rutile TiO2 with 1 Ti replaced by Al and 1 by Ta in a supercell of 8 formula units, coherent (110) epitaxy on IrO2, most stable of the configurations tested, Cm, axes in the ideal rutile setting with a ≤ b / LDA (remark: not checked against measurements; for one orientation of the dopants; undoped rutile TiO2 comes out much too soft; includes local shifts around the defects) / average polar displacement of Ti along a: 0.038 Å / mean Ti polar displacement along the b axis: 0.038 Å / avg. Ti polar shift ∥ c: 0.148 Å
perovskite BaTiO3 with 1 Y and 1 Ta both substituting for Ti per 8 formula units, minimum-energy configuration among those sampled, fully optimized, Cm symmetry, a ≤ b ≤ c in pseudocubic notation / LDA (remark: not checked against measurements; includes local shifts around the defects) / average polar displacement of Ti along a: 0.073 Å / mean Ti polar displacement along the b axis: 0.073 Å / avg. Ti polar shift ∥ c: 0.177 Å
CaTiO3 (perovskite, 8 f.u. cell, 1 Ga in place of Ti, 1 F in place of O), zero-stress geometry in P1, lowest-energy atomic arrangement found, axes chosen so that a_pc ≤ b_pc ≤ c_pc / PBEsol (remark: not checked against measurements; functionals disagree on how polar it is; includes local shifts around the defects) / average polar displacement of Ti along a: 0.011 Å / mean Ti polar displacement along the b axis: 0.013 Å / avg. Ti polar shift ∥ c: 0.065 Å
perovskite SrTiO3 with 5 Ba for Sr in 8 formula units, one quasi-random cell, stress-free, space group Cm, pseudocubic axes a ≤ b ≤ c / PBEsol (remark: not checked against measurements; omits the quantum motion that keeps real SrTiO3 non-polar; includes local shifts around the defects) / average polar displacement of Ti along a: 0.081 Å / mean Ti polar displacement along the b axis: 0.085 Å / avg. Ti polar shift ∥ c: 0.085 Å
rutile cell of 8 TiO2 formula units in which silicon replaces 2 of the titanium atoms, SQS, no configurational averaging, zero stress, space group: Cm, axes: ideal rutile cell, a ≤ b / r2SCAN+rVV10 (remark: not checked against measurements; undoped rutile TiO2 comes out much too soft; includes local shifts around the defects) / average polar displacement of Ti along a: 0.014 Å / mean Ti polar displacement along the b axis: 0.014 Å / avg. Ti polar shift ∥ c: 0.007 Å
anatase TiO2 with 1 Be for Ti and 1 O vacancy in 8 formula units, lowest arrangement found, stress-free, space group P1, the ideal anatase cell's axes a ≤ b / r2SCAN+rVV10 (remark: not checked against measurements; an anion lies between two sites, so this means little; includes local shifts around the defects) / average polar displacement of Ti along a: 0.009 Å / mean Ti polar displacement along the b axis: 0.027 Å / avg. Ti polar shift ∥ c: 0.063 Å / polarization P from ionic displacements and formal charges: 14.3 μC/cm2
periodic (110) heterostructure of alternating SrTiO3 and BaTiO3 perovskite layers, 1 and 1 cation planes in turn, stress-free, space group Pm, pseudocubic axes a ≤ b / PBEsol (remark: not checked against measurements; omits the quantum motion that keeps real SrTiO3 non-polar) / average polar displacement of Ti along a: 0.089 Å / mean Ti polar displacement along the b axis: 0.089 Å / avg. Ti polar shift ∥ c: 0.044 Å
anatase TiO2 co-doped with 1 Sc and 1 Sb on Ti sites per 8 formula units, most stable configuration found, fully relaxed cell, Cm symmetry, parent anatase axes a ≤ b / PBEsol (remark: not checked against measurements; includes local shifts around the defects) / average polar displacement of Ti along a: 0.000 Å / mean Ti polar displacement along the b axis: 0.001 Å / avg. Ti polar shift ∥ c: 0.012 Å
rutile cell of 8 TiO2 formula units in which germanium replaces 1 of the titanium atoms, coherent (110) epilayer on SnO2, space group P1, axes referred to the ideal rutile cell, a ≤ b / r2SCAN+rVV10 (remark: not checked against measurements; for one orientation of the dopants; undoped rutile TiO2 comes out much too soft; includes local shifts around the defects) / average polar displacement of Ti along a: 0.033 Å / mean Ti polar displacement along the b axis: 0.039 Å / avg. Ti polar shift ∥ c: 0.120 Å
anatase TiO2 co-doped with 2 Ga and 2 Sb on Ti sites per 8 formula units, minimum-energy configuration among those examined, symmetry P2, at zero applied stress, ideal anatase axes ordered a ≤ b / LDA (remark: not checked against measurements; includes local shifts around the defects) / average polar displacement of Ti along a: 0.030 Å / mean Ti polar displacement along the b axis: 0.030 Å / avg. Ti polar shift ∥ c: 0.000 Å / polarization P from ionic displacements and formal charges: 1.8 μC/cm2
Ruddlesden-Popper Sr3Ti2O7 with 4 Sr replaced by Ba per 2 formula units, lowest arrangement found, stress-free, space group Fmm2, the ideal Ruddlesden-Popper cell's axes a ≤ b / PBEsol (remark: not checked against measurements; functionals disagree on whether it's polar; includes local shifts around the defects) / average polar displacement of Ti along a: 0.057 Å / mean Ti polar displacement along the b axis: 0.057 Å / avg. Ti polar shift ∥ c: 0.000 Å
rutile TiO2, (101) film strained 25% of the way to the lattice of SnO2, space group P1, the ideal rutile cell's axes / PBEsol (remark: not checked against measurements; its symmetry isn't settled; undoped rutile TiO2 comes out much too soft) / average polar displacement of Ti along a: 0.001 Å / mean Ti polar displacement along the b axis: 0.000 Å / avg. Ti polar shift ∥ c: 0.000 Å / polarization P from ionic displacements and formal charges: 0.1 μC/cm2
rutile TiO2 with 1 Al for Ti and 1 interstitial Li in 8 formula units, lowest arrangement found, stress-free, space group P1, the ideal rutile cell's axes a ≤ b / PBEsol (remark: not checked against measurements; undoped rutile TiO2 comes out much too soft; includes local shifts around the defects) / average polar displacement of Ti along a: 0.047 Å / mean Ti polar displacement along the b axis: 0.007 Å / avg. Ti polar shift ∥ c: 0.019 Å
rutile cell of 8 TiO2 formula units in which tin replaces 1 of the titanium atoms, P1 phase, epitaxially strained in the (101) plane to match SnO2, axes of the ideal rutile parent cell / LDA (remark: not checked against measurements; for one orientation of the dopants; undoped rutile TiO2 comes out much too soft; includes local shifts around the defects) / average polar displacement of Ti along a: 0.022 Å / mean Ti polar displacement along the b axis: 0.024 Å / avg. Ti polar shift ∥ c: 0.008 Å
Ba-alloyed SrTiO3 perovskite with 1 Ba on the Sr sublattice per 4 formula units, stress-free, space group Pm, pseudocubic axes a ≤ b ≤ c / PBEsol (remark: not checked against measurements; a lower form of the perovskite cell exists; omits the quantum motion that keeps real SrTiO3 non-polar; includes local shifts around the defects) / average polar displacement of Ti along a: 0.043 Å / mean Ti polar displacement along the b axis: 0.071 Å / avg. Ti polar shift ∥ c: 0.071 Å
Ca-alloyed SrTiO3 perovskite with 7 Ca on the Sr sublattice per 8 formula units, single SQS cell, stress σ = 0, SG Pm, pseudocubic setting with a ≤ b ≤ c / PBEsol (remark: not checked against measurements; functionals disagree on how polar it is; omits the quantum motion that keeps real SrTiO3 non-polar; includes local shifts around the defects) / average polar displacement of Ti along a: 0.000 Å / mean Ti polar displacement along the b axis: 0.032 Å / avg. Ti polar shift ∥ c: 0.031 Å
perovskite-type SrTiO3, (110) film clamped to the lattice of SrRuO3, space group Cc, pseudocubic axes a ≤ b / LDA (remark: not checked against measurements; functionals disagree on how polar it is; omits the quantum motion that keeps real SrTiO3 non-polar) / average polar displacement of Ti along a: 0.012 Å / mean Ti polar displacement along the b axis: 0.012 Å / avg. Ti polar shift ∥ c: 0.007 Å
rutile TiO2 with 1 Hf for Ti in 8 formula units, (110) film clamped to the lattice of IrO2, space group Imm2, the ideal rutile cell's axes a ≤ b / r2SCAN+rVV10 (remark: not checked against measurements; functionals give different space groups; for one orientation of the dopants; undoped rutile TiO2 comes out much too soft; includes local shifts around the defects) / average polar displacement of Ti along a: 0.000 Å / mean Ti polar displacement along the b axis: 0.000 Å / avg. Ti polar shift ∥ c: 0.136 Å
periodic (110) heterostructure of alternating SrTiO3 and BaZrO3 perovskite layers, 1 and 1 cation planes in turn, stress-free, space group Fmm2, pseudocubic axes a ≤ b / LDA (remark: not checked against measurements; omits the quantum motion that keeps real SrTiO3 non-polar) / average polar displacement of Ti along a: 0.000 Å / mean Ti polar displacement along the b axis: 0.000 Å / avg. Ti polar shift ∥ c: 0.216 Å
rutile TiO2 with 1 Ti replaced by Zn and 1 by W in a supercell of 8 formula units, lowest-energy config. found, stress = 0, SG P1, ideal rutile axes, a ≤ b / PBEsol (remark: not checked against measurements; functionals give different space groups; undoped rutile TiO2 comes out much too soft; includes local shifts around the defects) / average polar displacement of Ti along a: 0.003 Å / mean Ti polar displacement along the b axis: 0.001 Å / avg. Ti polar shift ∥ c: 0.061 Å
anatase TiO2 with 1 Lu for Ti and 1 Ta for Ti in 8 formula units, lowest arrangement found, stress-free, space group P2, the ideal anatase cell's axes a ≤ b / PBEsol (remark: not checked against measurements; functionals disagree on whether it's polar; includes local shifts around the defects) / average polar displacement of Ti along a: 0.020 Å / mean Ti polar displacement along the b axis: 0.020 Å / avg. Ti polar shift ∥ c: 0.000 Å
TiO2 in the anatase structure with Ti-site substitution of 3 Hf per 8 f.u., one special quasirandom structure, stress-free, space group P2, axes of the ideal anatase cell ordered a ≤ b / PBEsol (remark: not checked against measurements; includes local shifts around the defects) / average polar displacement of Ti along a: 0.009 Å / mean Ti polar displacement along the b axis: 0.009 Å / avg. Ti polar shift ∥ c: 0.000 Å
8-formula-unit anatase TiO2 cell containing 1 Lu_Ti and 1 F_O, lowest arrangement found, stress-free, space group Cmm2, the ideal anatase cell's axes a ≤ b / LDA (remark: not checked against measurements; includes local shifts around the defects) / average polar displacement of Ti along a: 0.000 Å / mean Ti polar displacement along the b axis: 0.000 Å / avg. Ti polar shift ∥ c: 0.046 Å / polarization P from ionic displacements and formal charges: 4.8 μC/cm2
rutile cell of 8 TiO2 formula units in which tin replaces 1 of the titanium atoms, (110) film at +2% biaxial strain, space group Cm, the ideal rutile cell's axes a ≤ b / LDA (remark: not checked against measurements; undoped rutile TiO2 comes out much too soft; includes local shifts around the defects) / average polar displacement of Ti along a: 0.021 Å / mean Ti polar displacement along the b axis: 0.021 Å / avg. Ti polar shift ∥ c: 0.031 Å
perovskite-type PbTiO3, epitaxial (001) film, in-plane biaxial strain of +1%, orthorhombic Amm2, pseudocubic a ≤ b / r2SCAN+rVV10 (remark: not checked against measurements) / average polar displacement of Ti along a: 0.200 Å / mean Ti polar displacement along the b axis: 0.200 Å / avg. Ti polar shift ∥ c: 0.000 Å
Hf-alloyed SrTiO3 perovskite with 1 Hf on the Ti sublattice per 4 formula units, (001) film coherently strained to LaNiO3, space group P4, pseudocubic axes with a ≤ b / r2SCAN+rVV10 (remark: not checked against measurements; for one orientation of the dopants; omits the quantum motion that keeps real SrTiO3 non-polar; includes local shifts around the defects) / average polar displacement of Ti along a: 0.000 Å / mean Ti polar displacement along the b axis: 0.000 Å / avg. Ti polar shift ∥ c: 0.125 Å
Al-doped rutile TiO2 with 2 Al replacing Ti and 1 O vacancy per 8 formula units, (110) layer lattice-matched by strain to SnO2, lowest in energy of the arrangements tried, space group P1, parent rutile cell axes with a ≤ b / r2SCAN+rVV10 (remark: not checked against measurements; undoped rutile TiO2 comes out much too soft; includes local shifts around the defects) / average polar displacement of Ti along a: 0.004 Å / mean Ti polar displacement along the b axis: 0.027 Å / avg. Ti polar shift ∥ c: 0.089 Å
Ca-doped anatase TiO2 with 1 Ca substituting for Ti and 1 oxygen vacancy per 12 formula units, most stable configuration found, fully relaxed cell, Cm symmetry, parent anatase axes a ≤ b / LDA (remark: not checked against measurements; includes local shifts around the defects) / average polar displacement of Ti along a: 0.011 Å / mean Ti polar displacement along the b axis: 0.000 Å / avg. Ti polar shift ∥ c: 0.009 Å / polarization P from ionic displacements and formal charges: 2.0 μC/cm2
SrTiO3 (perovskite, 4 f.u. cell, 1 Mg in place of Ti, 2 La in place of Sr), zero-stress geometry in P1, lowest-energy atomic arrangement found, axes chosen so that a_pc ≤ b_pc ≤ c_pc / r2SCAN+rVV10 (remark: not checked against measurements; omits the quantum motion that keeps real SrTiO3 non-polar; includes local shifts around the defects) / average polar displacement of Ti along a: 0.047 Å / mean Ti polar displacement along the b axis: 0.022 Å / avg. Ti polar shift ∥ c: 0.010 Å
perovskite-type SrTiO3, fully optimized at 0 GPa, space group R3c, pseudocubic axes chosen so that a ≤ b ≤ c / PBEsol (remark: not checked against measurements; functionals disagree on whether it's polar; its symmetry isn't settled; omits the quantum motion that keeps real SrTiO3 non-polar) / average polar displacement of Ti along a: 0.050 Å / mean Ti polar displacement along the b axis: 0.050 Å / avg. Ti polar shift ∥ c: 0.052 Å
rutile TiO2 with 2 Y for Ti and 1 O vacancy in 8 formula units, lowest arrangement found, (101) film clamped to the lattice of MoO2, space group P1, the ideal rutile cell's axes / r2SCAN+rVV10 (remark: not checked against measurements; undoped rutile TiO2 comes out much too soft; includes local shifts around the defects) / average polar displacement of Ti along a: 0.080 Å / mean Ti polar displacement along the b axis: 0.087 Å / avg. Ti polar shift ∥ c: 0.001 Å / polarization P from ionic displacements and formal charges: 10.4 μC/cm2
SrTiO3 (perovskite, 4 f.u. cell, 1 La in place of Sr, 1 Al in place of Ti), lowest-energy ordering found, film strained -1% biaxially in the (001) plane, symmetry P2, pseudocubic axes chosen so that a ≤ b / r2SCAN+rVV10 (remark: not checked against measurements; for one orientation of the dopants; omits the quantum motion that keeps real SrTiO3 non-polar; includes local shifts around the defects) / average polar displacement of Ti along a: 0.000 Å / mean Ti polar displacement along the b axis: 0.000 Å / avg. Ti polar shift ∥ c: 0.007 Å / polarization P from ionic displacements and formal charges: 0.2 μC/cm2